tantalum(IV) sulfide (TaS2), substitutional Fe on the Ta site in a sheet, 1 in every 12 substituted by DFT (r2SCAN) (remark: doubtful: it includes the strain energy of another functional's geometry) → substitution energy 2.21 eV
Pt1 Si1 Ti1 [Pnma], substitutional Al on the Si site, 1 in every 8 substituted by r2SCAN+SOC (remark: doubtful: it includes the strain energy of another functional's geometry) → substitution energy 0.58 eV
ZrO2 [Ccce], N substituting for O, under -3.6% of biaxial strain in the (110) plane, 1 in 16 by SevenNet-0 (machine-learned potential) → substitution energy 4.93 eV
Hg1 O2 Zn1 [P3m1], substitutional N on the O site (4-fold site), 1 in every 18 substituted by MACE-MPA-0 (machine-learned potential) → substitution energy 3.64 eV
B1 Mg1 O3 Rb1 [P63/mmc], substitutional Zn on the B site, 1 in every 6 substituted by PET-OMat-S (machine-learned potential) → substitution energy 4.33 eV
Nb1 O4 Ru1 [Cmmm], substitutional Cl on the O site (next to 2 Nb and 1 Ru), 1 in every 16 substituted by DFT-PBE (remark: doubtful: it includes the strain energy of another functional's geometry) → substitution energy 2.31 eV
Si2CGe [Pmm2], In substituting for Si (next to 2 C), 1 in 16 by PET-MAD-S 1.6 (machine-learned potential) → substitution energy 1.16 eV
Mo1 Se4 Ta1 [P-6m2], substitutional Fe on the Ta site, 1 in every 4 substituted by MACE-MPA-0 (machine-learned potential) (remark: doubtful: it includes the strain energy of another functional's geometry) → substitution energy 1.94 eV
VCoSb [F-43m], Mo substituting for V, 1 in 8 by vdW-DF-cx (remark: doubtful: it includes the strain energy of another functional's geometry) → substitution energy 1.01 eV
Hf1 N4 Ti2 Zr1 [P-1], substitutional vanadium on the Ti site, 1 in every 8 substituted by DFT-PBEsol → substitution energy 1.60 eV
SnSi4C5 [R3m], N substituting for C (site 4 of 5), 1 in 15 by DFT-PBE → substitution energy -0.07 eV
Ga1 Mg6 Sb1 [Pmm2], substitutional Sn on the Sb site, 1 in every 4 substituted by PET-OMat-S (machine-learned potential) → substitution energy -0.06 eV
Hf2TiS3Se3 [P3m1], As substituting for Se (site 1 of 3), 1 in 12 by PET-OMat-S+D3(BJ) (machine-learned potential) → substitution energy 1.66 eV
Bi1 S1 Sb3 Te5 [R3m], substitutional Se on the Te site (site 1 of 5), 1 in every 20 substituted by PBE+D3(BJ) → substitution energy -0.17 eV
Al1 Cu2 Ga1 Se4 [I-4], substitutional Bi on the Se site, 1 in every 16 substituted by DFT-PBE → substitution energy 2.18 eV
Al4Se3S [P3m1], Cd substituting for Al (site 4 of 4), 1 in 16 by MACE-MPA-0+D3(BJ) (machine-learned potential) → substitution energy 1.20 eV
B2 Mn1 O6 V1 [R-3], substitutional Sb on the vanadium site, 1 in every 4 substituted by DFT (r2SCAN) (remark: doubtful: it includes the strain energy of another functional's geometry) → substitution energy 3.43 eV
S1 Sn1 Te1 [P3m1], substitutional As on the S site (site 1 of 2), 1 in every 8 substituted by PBE+D3(BJ) → substitution energy 1.03 eV
orthorhombic germanium monosulfide [Pnma], substitutional Se on the S site, 1 in every 16 substituted by optB88-vdW (remark: doubtful: it includes the strain energy of another functional's geometry) → substitution energy 0.42 eV
Ge2 Si1 Sn1 [Pm], substitutional Al on the Si site (site 1 of 3), 1 in every 6 substituted by vdW-DF-C09 (remark: doubtful: it includes the strain energy of another functional's geometry) → substitution energy 0.00 eV
beta-silver(I) iodide [P63mc], substitutional Se on the I site, 1 in every 18 substituted by PET-OMat-S+D3(BJ) (machine-learned potential) → substitution energy 1.13 eV
In4P2AsSb [P-42m], Si substituting for Sb, 1 in 4 by vdW-DF-cx (remark: doubtful: it includes the strain energy of another functional's geometry) → substitution energy 0.92 eV
Cd2 O4 Zr1 [I41/amd], substitutional N on the O site, 1 in every 16 substituted by DFT-PBE → substitution energy 4.94 eV
Cu2ZnSiSe4 [I-4], Ga substituting for Zn, 1 in 4 by r2SCAN+D3(BJ)-ATM → substitution energy 1.59 eV
Al3GaO6 [R3], Zn substituting for Ga, 1 in 4 by PET-OMat-S (machine-learned potential) → substitution energy 2.19 eV
PdSi [P213], Sn substituting for Si, 1 in 16 by DFT (r2SCAN) → substitution energy 0.24 eV
Se4 Ta1 W1 [P-6m2], substitutional Sb on the Se site (next to 3 W), (0001)-oriented, in-plane biaxial strain of +0.5%, 1 of 16 sites doped by SevenNet-l3i5 (machine-learned potential) (remark: doubtful: it includes the strain energy of another functional's geometry) → substitution energy 1.54 eV
ScInN2 [P4/mmm], C substituting for N (next to 2 In and 4 Sc), 1 in 16 by MACE-MPA-0 (machine-learned potential) → substitution energy 2.55 eV
A15 Nb3Pt, substitutional Ti on the Nb site, 1 in every 24 substituted by DFT-PBE (remark: doubtful: it includes the strain energy of another functional's geometry) → substitution energy -0.54 eV
α-LiBi, substitutional Pb on the Bi site, 1 in every 16 substituted by PET-OMat-S (machine-learned potential) → substitution energy 0.11 eV
Al1 Ga1 In2 N6 Sc2 [Pmm2], substitutional Sn on the In site (site 2 of 2), 1 in every 4 substituted by SevenNet-0 (machine-learned potential) → substitution energy 0.89 eV
Al2 In1 N5 Sc2 [R-3m], substitutional Cd on the Al site, 1 in every 8 substituted by MACE-MPA-0 (machine-learned potential) → substitution energy 4.43 eV